ordered Ga₀.₅Al₀.₅P₀.₂₅Sb₀.₇₅ (Cm)
functional: HSE06 hybrid DFT
computed smallest direct gap: 1.071 eV
hole mass (harmonic mean over directions): 0.173 m_e

S₃Se₅Sn₃Ti (P3m1), uniaxial strain ε = +1.6% along [11̄00]
functional: HSE06+D3(BJ)
remark: doubtful: the cells may differ in a second way, such as a distortion that only some of them made, so their differences needn't come from the stated change
computed smallest direct gap: 1.091 eV